Calculated properties

[r2SCAN+SOC] Pd₃Pt in P6̄m2: DOS near EF (about ±0.4 eV) = 1.603 states/eV per atom
[rev-vdW-DF2] NbS₃SeW in Pm: DOS near EF (about ±0.2 eV) = 0.444 states/eV per atom
[DFT (LDA)] ordered TaWS₃.₅Se₀.₅ in Cm, 2D form, thickness of 2 layers (remark: doubtful): ionisation energy = 5.97 eV
[DFT-PBEsol] hcp nickel, (101̄1) slab, t_film = 3.7 Å: surface energy = 2.40 J/m²; vs measured: Ni (Fm-3m): mean surface energy = 2.3 J/m²
[hybrid DFT (HSE06)] Ca5MnP4 in Cm (remark: not the ground state): maximum local spin moment = 4.385 μ_B
[DFT (r2SCAN)] As₃Sb₂TeY₆ in P1̄: cell parameter a = 4.231 angstrom, length of lattice vector b = 8.529 angstrom, length of lattice vector c = 9.513 angstrom
[DFT-PBEsol] Ti3TaNb in C2/m, (110) surface, 9.6 Å film: workfunction = 3.69 eV
[SOGGA] F₈NiPd₂ in C2/m, (100) slab, t_film = 13.4 Å (remark: not the ground state; doubtful: the run may have ended in a false, metastable or unconverged electronic or spin state): net spin moment = 0.10 μ_B/atom
[SCAN] AgInMg₂Se₄ in I4̄2m (remark: doubtful: it includes the strain energy of another functional's geometry): E_form = -0.95 eV per atom
[HSE06+D3(BJ)] Nb₂S₄Se₂W in Cm: DOS near EF (about ±0.4 eV) = 0.240 states/eV per atom
[hybrid DFT (HSE06)] barium hexafluorosilicate in Fm3̄m, (001) slab, t_film = 12.8 Å: calculated energy gap = 8.40 eV
[DFT (r2SCAN)] Zn4P2Sb3As3 in P1: DOS near EF (about ±0.4 eV) = 0.095 states/eV per atom, enthalpy of mixing ΔH_mix from the Cmc21 end members Zn₂PSb₃ and Zn₂PAs₃ = -4.106 meV/atom
[SCAN0] AsFeHLiO₅ in P1̄, Pb substituting for Li, on 1 of 4 sublattice sites (remark: not the ground state): calculated largest energy gap near the Fermi level = 1.732 eV, calculated electronic gap between occupied and empty levels = 1.168 eV, total spin magnetic moment of the cell = 19 μ_B, maximum local spin moment = 4.358 μ_B
[vdW-DF-C09] CoIr₃ in Imm2: net spin moment = 0.57 μ_B/atom
[r2SCAN+SOC] LaPdRhSi₂ in I4̄m2, (100) slab, t_film = 4.1 Å (remark: doubtful: it includes the strain energy of another functional's geometry): surface energy = 1.47 J/m²
[r2SCAN+D3(BJ)-ATM] Ba2V2O7 in C2/m, Y substituting for Ba, 25% Y: total spin magnetic moment of the cell = 1 μ_B, maximum local spin moment = 0.232 μ_B
[r2SCAN+SOC] MoTa₆ in I4/mmm: calculated energy gap = 0.00 eV
[DFT-PBEsol] LaNbPO in P4/nmm, (100) surface, 8.0 Å film: DOS near EF (about ±0.2 eV) = 0.594 states/eV per atom
[DFT (r2SCAN)] β-molybdenum diboride, Ni substituting for Mo, on 1 of 8 sublattice sites: energy of substitution = 2.17 eV
[r2SCAN+SOC] MgLaCuGa2 in I-4m2, (100) surface, 6.4 Å film: workfunction = 3.52 eV
[DFT-PBEsol] F₆NbPb in Fm3̄m, vanadium substituting for Nb, on 1 of 4 sublattice sites: energy of substitution = -0.69 eV
[r2SCAN+rVV10] Ni₃V₄ in P6/mmm: DOS near EF (about ±0.4 eV) = 1.017 states/eV per atom
[N12] HgIn₄Sb₄Te in Cm: mean atomic volume = 35.1 Å3/atom
[hybrid DFT (HSE06)] TaFe in Pm-3m, (110) surface, 6.4 Å film: DOS near EF (about ±0.2 eV) = 0.570 states/eV per atom, spin polarisation near the Fermi level = -2.40 %, maximum local spin moment = 2.364 μ_B
[DFT (r2SCAN)] AlOTi₃ in Cmcm, (110) slab, t_film = 8.7 Å: workfunction = 3.51 eV
[HISS] AlAs₆Ga₄In in Pm, neutral antisite Ga on the Al sublattice, 48 atoms per supercell: calculated largest energy gap near the Fermi level = 1.542 eV, calculated electronic gap between occupied and empty levels = 1.542 eV
[DFT (r2SCAN)] Na3LiI4 in Cmmm: cell parameter a = 9.008 angstrom, length of lattice vector b = 12.72 angstrom, length of lattice vector c = 4.491 angstrom
[rev-vdW-DF2] PbSe₂Zn in P6₃mc, 2D form, thickness of 2 layers: average nearest-neighbor distance ⟨dNN⟩ = 2.585 angstrom, out-of-plane distance between the outermost atoms = 12.97 angstrom, average spacing between adjacent layers = 7.998 angstrom
[DFT (r2SCAN)] Mg3CdZn3O7 in Cm, neutral O vacancy (site 1 of 7), 28-atom cell: average outward relaxation of the first-neighbor shell around the defect = -0.174 angstrom, maximum displacement of a host atom from its unrelaxed position = 0.474 angstrom
[revTPSS] HgNa₄P₂ in R3̄m, (112̄0) slab, t_film = 7.5 Å: calculated energy gap = 0.68 eV
[Hartree-Fock] AlIn₆P₅Sb₂ in R3m, neutral missing Sb atom (next to 1 Al and 3 In), 42 atoms per supercell (remark: doubtful): total spin magnetic moment of the cell = 1 μ_B
[TM] Mn₂Sb₂Sr in P3̄m1, Sn substituting for Sb, on 1 of 12 sublattice sites (remark: doubtful: it includes the strain energy of another functional's geometry): energy of substitution = 0.89 eV